We ran MACE-MPA-0 (machine-learned potential) on titanium indium nitride (Ti2InN) (R3m, rhombohedral) and found that its formation energy is -1.1 eV/atom. We ran PET-MAD-S 1.6 (machine-learned potential) on GeAl2S4 (C2/m, monoclinic) and found that its lowest optical phonon at the zone centre (negative if imaginary) is -68.11 cm⁻¹. We ran HSE06+D3 on C4H8I4Sn (P-421c, tetragonal) (+1.5% (110) biaxial strain) and found that its calculated smallest direct gap is 4.241 eV. We ran PET-OMat-S (machine-learned potential) on Cs2LiNF6 (Fm-3m, cubic) (pressurized to 6 GPa) and found that its lowest optical phonon at the zone centre (negative if imaginary) is -315.1 cm⁻¹.